[binary-encounter-Bethe (BEB) theory on G0W0 levels//ωB97X-D3(BJ)] gaseous ZrF3Cl, name: chlorotrifluorozirconium (remark: not checked against measurements): Maxwellian electron-impact ionization rate coefficient at Te = 2 eV = 7.3e-17 m³/s, Maxwellian electron-impact ionization rate coefficient at Te = 3 eV = 9.3e-16 m³/s, Maxwellian electron-impact ionization rate coefficient at Te = 5 eV = 8.4e-15 m³/s, Maxwellian electron-impact ionization rate coefficient at Te = 10 eV = 5.5e-14 m³/s
[binary-encounter-Bethe (BEB) theory on G0W0 levels//ωB97X-D3(BJ)] gaseous Si3H8, name: trisilane (remark: not checked against measurements): Maxwellian electron-impact ionization rate coefficient at Te = 2 eV = 3.7e-16 m³/s, Maxwellian electron-impact ionization rate coefficient at Te = 3 eV = 3.3e-15 m³/s, Maxwellian electron-impact ionization rate coefficient at Te = 5 eV = 2.2e-14 m³/s, Maxwellian electron-impact ionization rate coefficient at Te = 10 eV = 1.1e-13 m³/s
[binary-encounter-Bethe (BEB) theory on G0W0 levels//ωB97X-D3(BJ)] gaseous Mo(C4H6)(CO)4, name: (butadiene)tetracarbonylmolybdenum (remark: not checked against measurements): Maxwellian electron-impact ionization rate coefficient at Te = 2 eV = 1.4e-15 m³/s, Maxwellian electron-impact ionization rate coefficient at Te = 3 eV = 8e-15 m³/s, Maxwellian electron-impact ionization rate coefficient at Te = 5 eV = 4.2e-14 m³/s, Maxwellian electron-impact ionization rate coefficient at Te = 10 eV = 2e-13 m³/s
[binary-encounter-Bethe (BEB) theory on G0W0 levels//ωB97X-D3(BJ)] gaseous GeMe(OH)2, name: dihydroxo(methyl)germanium (remark: not checked against measurements): Maxwellian electron-impact ionization rate coefficient at Te = 2 eV = 2.9e-16 m³/s, Maxwellian electron-impact ionization rate coefficient at Te = 3 eV = 2.1e-15 m³/s, Maxwellian electron-impact ionization rate coefficient at Te = 5 eV = 1.4e-14 m³/s, Maxwellian electron-impact ionization rate coefficient at Te = 10 eV = 7.1e-14 m³/s
[binary-encounter-Bethe (BEB) theory on G0W0 levels//ωB97X-D3(BJ)] gaseous SiF3(acac), name: (acetylacetonato)trifluorosilane (remark: not checked against measurements): Maxwellian electron-impact ionization rate coefficient at Te = 2 eV = 1.7e-16 m³/s, Maxwellian electron-impact ionization rate coefficient at Te = 3 eV = 1.9e-15 m³/s, Maxwellian electron-impact ionization rate coefficient at Te = 5 eV = 1.6e-14 m³/s, Maxwellian electron-impact ionization rate coefficient at Te = 10 eV = 1e-13 m³/s
[binary-encounter-Bethe (BEB) theory on G0W0 levels//ωB97X-D3(BJ)] gaseous Si(NCO)3, name: tris(isocyanato)silicon (remark: not checked against measurements): Maxwellian electron-impact ionization rate coefficient at Te = 2 eV = 2.4e-16 m³/s, Maxwellian electron-impact ionization rate coefficient at Te = 3 eV = 2.1e-15 m³/s, Maxwellian electron-impact ionization rate coefficient at Te = 5 eV = 1.5e-14 m³/s, Maxwellian electron-impact ionization rate coefficient at Te = 10 eV = 9.1e-14 m³/s
[binary-encounter-Bethe (BEB) theory on G0W0 levels//ωB97X-D3(BJ)] gaseous InF3(NHMe2), name: (dimethylamine)trifluoroindium (remark: not checked against measurements): Maxwellian electron-impact ionization rate coefficient at Te = 2 eV = 9.6e-17 m³/s, Maxwellian electron-impact ionization rate coefficient at Te = 3 eV = 1.2e-15 m³/s, Maxwellian electron-impact ionization rate coefficient at Te = 5 eV = 1.2e-14 m³/s, Maxwellian electron-impact ionization rate coefficient at Te = 10 eV = 7.8e-14 m³/s
[binary-encounter-Bethe (BEB) theory on G0W0 levels//ωB97X-D3(BJ)] gaseous SiMe(OSiH3), name: methyl(siloxo)silicon (remark: not checked against measurements): Maxwellian electron-impact ionization rate coefficient at Te = 2 eV = 4.6e-16 m³/s, Maxwellian electron-impact ionization rate coefficient at Te = 3 eV = 3.2e-15 m³/s, Maxwellian electron-impact ionization rate coefficient at Te = 5 eV = 1.9e-14 m³/s, Maxwellian electron-impact ionization rate coefficient at Te = 10 eV = 9.3e-14 m³/s
[binary-encounter-Bethe (BEB) theory on G0W0 levels//ωB97X-D3(BJ)] gaseous CoCl2(C2H4), name: dichloro(ethylene)cobalt (remark: not checked against measurements): Maxwellian electron-impact ionization rate coefficient at Te = 2 eV = 3e-16 m³/s, Maxwellian electron-impact ionization rate coefficient at Te = 3 eV = 2.7e-15 m³/s, Maxwellian electron-impact ionization rate coefficient at Te = 5 eV = 1.9e-14 m³/s, Maxwellian electron-impact ionization rate coefficient at Te = 10 eV = 9.9e-14 m³/s
[binary-encounter-Bethe (BEB) theory on G0W0 levels//ωB97X-D3(BJ)] gaseous SnF4(OH2), name: aquatetrafluorotin (remark: not checked against measurements): Maxwellian electron-impact ionization rate coefficient at Te = 2 eV = 2.9e-17 m³/s, Maxwellian electron-impact ionization rate coefficient at Te = 3 eV = 4.9e-16 m³/s, Maxwellian electron-impact ionization rate coefficient at Te = 5 eV = 5.6e-15 m³/s, Maxwellian electron-impact ionization rate coefficient at Te = 10 eV = 4.4e-14 m³/s
[binary-encounter-Bethe (BEB) theory on G0W0 levels//ωB97X-D3(BJ)] gaseous WO2Et2, name: diethyldioxotungsten (remark: not checked against measurements): Maxwellian electron-impact ionization rate coefficient at Te = 2 eV = 3.1e-16 m³/s, Maxwellian electron-impact ionization rate coefficient at Te = 3 eV = 3e-15 m³/s, Maxwellian electron-impact ionization rate coefficient at Te = 5 eV = 2.2e-14 m³/s, Maxwellian electron-impact ionization rate coefficient at Te = 10 eV = 1.3e-13 m³/s
[binary-encounter-Bethe (BEB) theory on G0W0 levels//ωB97X-D3(BJ)] gaseous Mo(EtCp)2H, name: bis(ethylcyclopentadienyl)hydridomolybdenum (remark: not checked against measurements): Maxwellian electron-impact ionization rate coefficient at Te = 2 eV = 3.3e-15 m³/s, Maxwellian electron-impact ionization rate coefficient at Te = 3 eV = 1.7e-14 m³/s, Maxwellian electron-impact ionization rate coefficient at Te = 5 eV = 8.2e-14 m³/s, Maxwellian electron-impact ionization rate coefficient at Te = 10 eV = 3.5e-13 m³/s
[binary-encounter-Bethe (BEB) theory on G0W0 levels//ωB97X-D3(BJ)] gaseous RuOI, name: iodooxoruthenium (remark: not checked against measurements; a ground state's spin is unsure): Maxwellian electron-impact ionization rate coefficient at Te = 2 eV = 6.2e-16 m³/s, Maxwellian electron-impact ionization rate coefficient at Te = 3 eV = 4.3e-15 m³/s, Maxwellian electron-impact ionization rate coefficient at Te = 5 eV = 2.4e-14 m³/s, Maxwellian electron-impact ionization rate coefficient at Te = 10 eV = 1e-13 m³/s
[binary-encounter-Bethe (BEB) theory on G0W0 levels//ωB97X-D3(BJ)] gaseous TaCl4I, name: tetrachloroiodotantalum (remark: not checked against measurements): Maxwellian electron-impact ionization rate coefficient at Te = 2 eV = 5.8e-16 m³/s, Maxwellian electron-impact ionization rate coefficient at Te = 3 eV = 5.2e-15 m³/s, Maxwellian electron-impact ionization rate coefficient at Te = 5 eV = 3.5e-14 m³/s, Maxwellian electron-impact ionization rate coefficient at Te = 10 eV = 1.8e-13 m³/s
[binary-encounter-Bethe (BEB) theory on G0W0 levels//ωB97X-D3(BJ)] gaseous SnCl4, name: tin tetrachloride (remark: not checked against measurements): Maxwellian electron-impact ionization rate coefficient at Te = 2 eV = 2.2e-16 m³/s, Maxwellian electron-impact ionization rate coefficient at Te = 3 eV = 2.5e-15 m³/s, Maxwellian electron-impact ionization rate coefficient at Te = 5 eV = 2e-14 m³/s, Maxwellian electron-impact ionization rate coefficient at Te = 10 eV = 1.1e-13 m³/s
[binary-encounter-Bethe (BEB) theory on G0W0 levels//ωB97X-D3(BJ)] gaseous P(O)H2, name: dihydridooxophosphorus (remark: not checked against measurements): Maxwellian electron-impact ionization rate coefficient at Te = 2 eV = 1.1e-16 m³/s, Maxwellian electron-impact ionization rate coefficient at Te = 3 eV = 9.7e-16 m³/s, Maxwellian electron-impact ionization rate coefficient at Te = 5 eV = 6.8e-15 m³/s, Maxwellian electron-impact ionization rate coefficient at Te = 10 eV = 3.7e-14 m³/s
[binary-encounter-Bethe (BEB) theory on G0W0 levels//ωB97X-D3(BJ)] gaseous TiCp, name: (cyclopentadienyl)titanium (remark: not checked against measurements; a ground state's spin is unsure): Maxwellian electron-impact ionization rate coefficient at Te = 2 eV = 2.6e-15 m³/s, Maxwellian electron-impact ionization rate coefficient at Te = 3 eV = 1.1e-14 m³/s, Maxwellian electron-impact ionization rate coefficient at Te = 5 eV = 4.2e-14 m³/s, Maxwellian electron-impact ionization rate coefficient at Te = 10 eV = 1.5e-13 m³/s
[binary-encounter-Bethe (BEB) theory on Hartree-Fock orbitals with an ωB97M-V threshold] gaseous Ti(C5Me5)(OMe)2, name: dimethoxo(pentamethylcyclopentadienyl)titanium (remark: not checked against measurements): Maxwellian electron-impact ionization rate coefficient at Te = 2 eV = 1.3e-15 m³/s, Maxwellian electron-impact ionization rate coefficient at Te = 3 eV = 7.9e-15 m³/s, Maxwellian electron-impact ionization rate coefficient at Te = 5 eV = 4.6e-14 m³/s
[binary-encounter-Bethe (BEB) theory on G0W0 levels//ωB97X-D3(BJ)] gaseous BiI, name: bismuth monoiodide (remark: not checked against measurements): Maxwellian electron-impact ionization rate coefficient at Te = 2 eV = 1.1e-15 m³/s, Maxwellian electron-impact ionization rate coefficient at Te = 3 eV = 6.6e-15 m³/s, Maxwellian electron-impact ionization rate coefficient at Te = 5 eV = 3.1e-14 m³/s, Maxwellian electron-impact ionization rate coefficient at Te = 10 eV = 1.2e-13 m³/s
[binary-encounter-Bethe (BEB) theory on G0W0 levels//ωB97X-D3(BJ)] gaseous RuH2Cl, name: chlorodihydridoruthenium (remark: not checked against measurements; a species has a lower, rearranged form): Maxwellian electron-impact ionization rate coefficient at Te = 2 eV = 4.7e-16 m³/s, Maxwellian electron-impact ionization rate coefficient at Te = 3 eV = 3.4e-15 m³/s, Maxwellian electron-impact ionization rate coefficient at Te = 5 eV = 2e-14 m³/s, Maxwellian electron-impact ionization rate coefficient at Te = 10 eV = 9e-14 m³/s
[binary-encounter-Bethe (BEB) theory on G0W0 levels//ωB97X-D3(BJ)] gaseous TeCl, name: tellurium monochloride (remark: not checked against measurements): Maxwellian electron-impact ionization rate coefficient at Te = 2 eV = 5.7e-16 m³/s, Maxwellian electron-impact ionization rate coefficient at Te = 3 eV = 3.7e-15 m³/s, Maxwellian electron-impact ionization rate coefficient at Te = 5 eV = 1.9e-14 m³/s, Maxwellian electron-impact ionization rate coefficient at Te = 10 eV = 8.1e-14 m³/s
[binary-encounter-Bethe (BEB) theory on G0W0 levels//ωB97X-D3(BJ)] gaseous ClF3, name: chlorine trifluoride (remark: not checked against measurements): Maxwellian electron-impact ionization rate coefficient at Te = 2 eV = 2.4e-17 m³/s, Maxwellian electron-impact ionization rate coefficient at Te = 3 eV = 3.6e-16 m³/s, Maxwellian electron-impact ionization rate coefficient at Te = 5 eV = 3.8e-15 m³/s, Maxwellian electron-impact ionization rate coefficient at Te = 10 eV = 2.9e-14 m³/s
[binary-encounter-Bethe (BEB) theory on G0W0 levels//ωB97X-D3(BJ)] gaseous BMe3(OMe2), name: (dimethyl ether)trimethylboron (remark: not checked against measurements): Maxwellian electron-impact ionization rate coefficient at Te = 2 eV = 3.7e-16 m³/s, Maxwellian electron-impact ionization rate coefficient at Te = 3 eV = 3.4e-15 m³/s, Maxwellian electron-impact ionization rate coefficient at Te = 5 eV = 2.4e-14 m³/s, Maxwellian electron-impact ionization rate coefficient at Te = 10 eV = 1.4e-13 m³/s
[binary-encounter-Bethe (BEB) theory on G0W0 levels//ωB97X-D3(BJ)] gaseous CF3OCF=CF2, name: perfluoro(methyl vinyl ether) (remark: not checked against measurements): Maxwellian electron-impact ionization rate coefficient at Te = 2 eV = 6.4e-17 m³/s, Maxwellian electron-impact ionization rate coefficient at Te = 3 eV = 7e-16 m³/s, Maxwellian electron-impact ionization rate coefficient at Te = 5 eV = 6.6e-15 m³/s, Maxwellian electron-impact ionization rate coefficient at Te = 10 eV = 5.1e-14 m³/s
[binary-encounter-Bethe (BEB) theory on G0W0 levels//ωB97X-D3(BJ)] gaseous BMe2(hfac), name: (hexafluoroacetylacetonato)dimethylborane (remark: not checked against measurements): Maxwellian electron-impact ionization rate coefficient at Te = 2 eV = 2.3e-16 m³/s, Maxwellian electron-impact ionization rate coefficient at Te = 3 eV = 2.4e-15 m³/s, Maxwellian electron-impact ionization rate coefficient at Te = 5 eV = 2e-14 m³/s, Maxwellian electron-impact ionization rate coefficient at Te = 10 eV = 1.3e-13 m³/s
[binary-encounter-Bethe (BEB) theory on G0W0 levels//ωB97X-D3(BJ)] gaseous Si(NMe2)3(OMe), name: tris(dimethylamino)(methoxy)silane (remark: not checked against measurements): Maxwellian electron-impact ionization rate coefficient at Te = 2 eV = 1.1e-15 m³/s, Maxwellian electron-impact ionization rate coefficient at Te = 3 eV = 7.5e-15 m³/s, Maxwellian electron-impact ionization rate coefficient at Te = 5 eV = 4.5e-14 m³/s, Maxwellian electron-impact ionization rate coefficient at Te = 10 eV = 2.3e-13 m³/s
[binary-encounter-Bethe (BEB) theory on G0W0 levels//ωB97X-D3(BJ)] gaseous Mo(C2H4)(CO)5, name: pentacarbonyl(ethylene)molybdenum (remark: not checked against measurements): Maxwellian electron-impact ionization rate coefficient at Te = 2 eV = 1.2e-15 m³/s, Maxwellian electron-impact ionization rate coefficient at Te = 3 eV = 6.8e-15 m³/s, Maxwellian electron-impact ionization rate coefficient at Te = 5 eV = 3.7e-14 m³/s, Maxwellian electron-impact ionization rate coefficient at Te = 10 eV = 1.8e-13 m³/s
[binary-encounter-Bethe (BEB) theory on G0W0 levels//ωB97X-D3(BJ)] gaseous InHBr2, name: dibromohydridoindium (remark: not checked against measurements): Maxwellian electron-impact ionization rate coefficient at Te = 2 eV = 4.2e-16 m³/s, Maxwellian electron-impact ionization rate coefficient at Te = 3 eV = 3.5e-15 m³/s, Maxwellian electron-impact ionization rate coefficient at Te = 5 eV = 2.2e-14 m³/s, Maxwellian electron-impact ionization rate coefficient at Te = 10 eV = 1e-13 m³/s
[binary-encounter-Bethe (BEB) theory on G0W0 levels//ωB97X-D3(BJ)] gaseous ZnCl(iPr-amd), name: chloro(N,N'-diisopropylacetamidinato)zinc (remark: not checked against measurements): Maxwellian electron-impact ionization rate coefficient at Te = 2 eV = 7.9e-16 m³/s, Maxwellian electron-impact ionization rate coefficient at Te = 3 eV = 6.2e-15 m³/s, Maxwellian electron-impact ionization rate coefficient at Te = 5 eV = 4.1e-14 m³/s, Maxwellian electron-impact ionization rate coefficient at Te = 10 eV = 2.2e-13 m³/s
[binary-encounter-Bethe (BEB) theory on G0W0 levels//ωB97X-D3(BJ)] gaseous SnFBr, name: bromofluorotin (remark: not checked against measurements): Maxwellian electron-impact ionization rate coefficient at Te = 2 eV = 3e-16 m³/s, Maxwellian electron-impact ionization rate coefficient at Te = 3 eV = 2.4e-15 m³/s, Maxwellian electron-impact ionization rate coefficient at Te = 5 eV = 1.5e-14 m³/s, Maxwellian electron-impact ionization rate coefficient at Te = 10 eV = 7.3e-14 m³/s
[binary-encounter-Bethe (BEB) theory on G0W0 levels//ωB97X-D3(BJ)] gaseous TeHBr, name: bromohydridotellurium (remark: not checked against measurements): Maxwellian electron-impact ionization rate coefficient at Te = 2 eV = 6.4e-16 m³/s, Maxwellian electron-impact ionization rate coefficient at Te = 3 eV = 4.2e-15 m³/s, Maxwellian electron-impact ionization rate coefficient at Te = 5 eV = 2.2e-14 m³/s, Maxwellian electron-impact ionization rate coefficient at Te = 10 eV = 9.4e-14 m³/s
[binary-encounter-Bethe (BEB) theory on G0W0 levels//ωB97X-D3(BJ)] gaseous TiCl2(OtBu), name: (tert-butoxo)dichlorotitanium (remark: not checked against measurements): Maxwellian electron-impact ionization rate coefficient at Te = 2 eV = 4.2e-16 m³/s, Maxwellian electron-impact ionization rate coefficient at Te = 3 eV = 4e-15 m³/s, Maxwellian electron-impact ionization rate coefficient at Te = 5 eV = 2.9e-14 m³/s, Maxwellian electron-impact ionization rate coefficient at Te = 10 eV = 1.6e-13 m³/s